DFT results

rhombohedral Cs2Tl3Bi3 [R3m]; PBE; ρ 7.27 g/cm³; decomposition energy (negative if stable) 59 meV per atom; cohesive energy Ec 2.04 eV/atom; N(EF) 0.42 per eV per atom
cubic Cr6IrSi [Pm-3]; PBE; ρ 9.17 g/cm³; decomposition energy (negative if stable) 16 meV per atom; cohesive energy Ec 4.79 eV/atom; N(EF) 0.83 per eV per atom
hexagonal AsF3 [P63]; r²SCAN+D4; ρ 3.21 g/cm³; decomposition energy (negative if stable) 15 meV per atom
orthorhombic Na2TiO3 [Cmcm]; r2SCAN; ρ 3.09 g/cm³; cohesive energy Ec 5.18 eV/atom [lab value: Na2TiO3 (phase not stated): density = 3.19 g/cm³]
cubic LiRhBi3 [I23]; r²SCAN+D4; ρ 10.09 g/cm³; decomposition energy (negative if stable) 148 meV per atom; N(EF) 0.40 per eV per atom
orthorhombic GdBiCuO4 [Cmcm]; r2SCAN; ρ 8.86 g/cm³; cohesive energy Ec 5.04 eV/atom
cubic K2NaScBr6 [Fm-3m]; r²SCAN+rVV10; ρ 3.27 g/cm³; decomposition energy (negative if stable) 45 meV per atom; cohesive energy Ec 3.52 eV/atom
orthorhombic Mg3Pd5O12 [Immm]; r2SCAN; ρ 6.07 g/cm³; decomposition energy (negative if stable) 61 meV per atom; cohesive energy Ec 4.20 eV/atom
Mn2BrCl3 [P21]; r²SCAN+U; ρ 3.44 g/cm³; decomposition energy (negative if stable) 29 meV per atom
BiCdO2Cl [P21/m]; r²SCAN+rVV10; ρ 6.96 g/cm³; decomposition energy (negative if stable) -6 meV per atom; cohesive energy Ec 3.58 eV/atom
cubic PbTiF6 [Fm-3m]; r²SCAN+U; ρ 3.78 g/cm³; decomposition energy (negative if stable) -6 meV per atom
trigonal BiSeI [P3m1]; r²SCAN+rVV10; ρ 6.63 g/cm³; decomposition energy (negative if stable) 9 meV per atom; cohesive energy Ec 2.72 eV/atom [lab value: BiSeI (Pnma): density = 7.16 g/cm³ (298 K, X-ray)]
tetragonal RbK2NpO4 [P4/mmm]; r2SCAN; ρ 4.26 g/cm³; decomposition energy (negative if stable) 77 meV per atom; cohesive energy Ec 4.63 eV/atom; N(EF) 0.20 per eV per atom
orthorhombic KAsO2 [Ibam]; r2SCAN; ρ 3.30 g/cm³; cohesive energy Ec 3.98 eV/atom
tetragonal Zr3Pt2 [P42/mnm]; r2SCAN; ρ 11.15 g/cm³; decomposition energy (negative if stable) 44 meV per atom; cohesive energy Ec 6.62 eV/atom; N(EF) 1.11 per eV per atom
Ti2SnS5 [C2/m]; r²SCAN+rVV10; ρ 3.57 g/cm³; cohesive energy Ec 4.81 eV/atom
hexagonal VMoAs2 [P63/mmc]; r2SCAN; ρ 7.60 g/cm³; decomposition energy (negative if stable) 34 meV per atom; cohesive energy Ec 4.46 eV/atom; N(EF) 0.64 per eV per atom
triclinic NiVO3 [P-1]; r²SCAN+U; ρ 5.32 g/cm³; decomposition energy (negative if stable) 15 meV per atom
monoclinic La2MnScO6 [P21/c]; PBE; ρ 6.05 g/cm³; decomposition energy (negative if stable) 36 meV per atom; cohesive energy Ec 6.55 eV/atom
orthorhombic NbI2Cl2 [Immm]; r²SCAN+rVV10; ρ 4.60 g/cm³; decomposition energy (negative if stable) -21 meV per atom; cohesive energy Ec 3.58 eV/atom
monoclinic NaHS [Cc]; r2SCAN; ρ 1.41 g/cm³; cohesive energy Ec 2.93 eV/atom [lab value: NaHS (rhombohedral, R-3m): density = 1.79 g/cm³]
tetragonal NiCo2FeSe4 [I-4]; r2SCAN; ρ 5.50 g/cm³; decomposition energy (negative if stable) 78 meV per atom; cohesive energy Ec 3.89 eV/atom; N(EF) 0.46 per eV per atom
monoclinic CuCrZrSe4 [Cm]; r²SCAN+rVV10; ρ 6.06 g/cm³; decomposition energy (negative if stable) 56 meV per atom; cohesive energy Ec 4.49 eV/atom
orthorhombic MoRh5IrB3 [Cmc21]; r2SCAN; ρ 11.70 g/cm³; decomposition energy (negative if stable) 71 meV per atom; cohesive energy Ec 6.16 eV/atom; N(EF) 0.72 per eV per atom
Cs6AuSbPo [Imm2]; r²SCAN+rVV10; ρ 4.27 g/cm³; decomposition energy (negative if stable) 65 meV per atom; cohesive energy Ec 2.17 eV/atom
orthorhombic Zr2IBr3 [Pmn21]; r²SCAN+rVV10; ρ 5.48 g/cm³; decomposition energy (negative if stable) 16 meV per atom; cohesive energy Ec 4.36 eV/atom
NiAs-type MnSb; r2SCAN; ρ 6.79 g/cm³; cohesive energy Ec 3.12 eV/atom; N(EF) 0.41 per eV per atom [lab value: density = 6.9 g/cm³]
hexagonal Sr12Pd7 [P-6]; r2SCAN; ρ 4.92 g/cm³; decomposition energy (negative if stable) 77 meV per atom; cohesive energy Ec 3.07 eV/atom; N(EF) 0.54 per eV per atom
Hf3Ru5B2 [P4/mbm], no spin; r2SCAN; ρ 12.70 g/cm³; cohesive energy Ec 7.03 eV/atom; N(EF) 0.59 per eV per atom
tetragonal KBaRe2O6 [P4/mmm], no spin; r2SCAN; ρ 8.63 g/cm³; cohesive energy Ec 5.56 eV/atom; N(EF) 0.418 per eV per atom
tetragonal Cs2Cu2HfTe4 [P42/mcm]; PBE; ρ 5.75 g/cm³; cohesive energy Ec 3.47 eV/atom
tetragonal IrAl5 [I4/mcm]; PBE; ρ 5.37 g/cm³; decomposition energy (negative if stable) 20 meV per atom; cohesive energy Ec 4.53 eV/atom; N(EF) 0.31 per eV per atom